We ran ωB97M-V//r²SCAN+rVV10 on Cr(CO)6 adsorbed on α-cristobalite SiO2(101) with 4.9 single silanols per nm² (coverage 0.61 per nm², intact) (remark: the same calculation in r2SCAN+rVV10 missed its lab check) and found that its binding energy to the surface (negative if bound) is -0.56 eV.